DFT results

Q: What does r²SCAN give for Pr2NbSbO8 in I-4m2?
A: The bulk elastic modulus is 121 GPa.